Computed values

GaVO4 [I-4] by DFT-PBEsol → elastic constant C33 36.43 GPa, elastic constant C44 3.02 GPa
CsRbLi3Br5 [Cm] by DFT-PBEsol → calculated smallest direct gap 4.350 eV
full-Heusler Sr2AuBi, in the unit cell of Sr2AuSb by PBE0 → calculated band gap 1.14 eV
BeZnTe2 [R3m], (0001) plane strained biaxially by +3% by DFT-PBEsol (remark: without LO-TO splitting) → highest zone-center phonon frequency 462 cm-1
Zr2Pt2GeSi [R3m] by DFT-PBEsol → bulk modulus 163 GPa
HfMoSi [Ima2] by OFR2 → volume 16.1 Å³/atom
Y2Se3 [C2/c] by vdW-DF3-opt1 → volume 27.9 Å³/atom
SrNiAgGa [R3m] by MACE-MPA-0 (machine-learned potential) (remark: without LO-TO splitting) → highest zone-center phonon frequency 176 cm-1